First-principles data

Formula & Space group & System & Functional & Result \\
\hline
Zr6O11 & Pmm2 & - & DFT (r2SCAN) & ε$_{∞}$ (r2SCAN) 6.63 \\
TaCoB & Pnma, no. 62 & (001) surface plane & DFT (r2SCAN) & surface energy per unit area 3.38 J/m^2 \\